Computed values

HISS run on Ti2Nb2Mo2CoCu in P-4m2 finished: density of states within about 0.4 eV of the Fermi energy = 0.536 states/eV per atom, spin polarisation near the Fermi level = 17.62 %, largest atomic spin magnetic moment = 1.762 μB
r²SCAN+rVV10 run on PdV2 in P4/nmm, tetragonal, neutral Pd on the vanadium site (next to 4 Pd and 4 V), 24-atom simulation cell finished: density of states within about 0.4 eV of the Fermi energy = 0.919 states/eV per atom
DFT-HSE06 run on ScTe in P6_3/mmc, hexagonal finished: density of states within about 0.4 eV of the Fermi energy = 0.491 states/eV per atom
r²SCAN+SOC run on Al4Zn3La2Mg in P-4m2, tetragonal, neutral native Zn interstitial, 30-atom simulation cell finished: density of states within about 0.4 eV of the Fermi energy = 0.283 states/eV per atom
DFT-HSE06 run on Mo4Ti in R-3m, rhombohedral, Ta substituting for Ti, on 1 of 7 sublattice sites finished: density of states within about 0.4 eV of the Fermi energy = 0.421 states/eV per atom
vdW-DF2 run on USb2 in P4/nmm, tetragonal finished: density of states within about 0.4 eV of the Fermi energy = 1.679 states/eV per atom, largest atomic spin magnetic moment = 1.907 μB [experiment: ordered moment = 1.9 μB (ZrSiS type, for U)]
DFT-r2SCAN run on Co3IrRu3Ta in P-4m2, tetragonal, neutral Co vacancy (next to 4 Co, 4 Ir and 4 Ru), 32-atom simulation cell finished: density of states within about 0.4 eV of the Fermi energy = 1.102 states/eV per atom
DFT-PBEsol run on CaY2ZrAs4 in P2/m, neutral Ca-on-Zr antisite, 32-atom cell finished: density of states within about 0.4 eV of the Fermi energy = 0.283 states/eV per atom
DFT-HSE06 run on MgSc2InN in P4/mmm, neutral Sc vacancy, 30-atom cell finished: density of states within about 0.4 eV of the Fermi energy = 0.246 states/eV per atom
DFT-HSE06 run on Si7C5 in Pm, monoclinic, neutral C vacancy (site 5 of 5), 24-atom simulation cell finished: density of states within about 0.4 eV of the Fermi energy = 0.152 states/eV per atom
r²SCAN+rVV10 run on CuAu2Ta in P4/mmm, tetragonal, neutral Ta on the Cu site, 32-atom simulation cell finished: density of states within about 0.4 eV of the Fermi energy = 0.566 states/eV per atom
HSEsol run on PtCa2Si in R3m, rhombohedral finished: density of states within about 0.4 eV of the Fermi energy = 0.514 states/eV per atom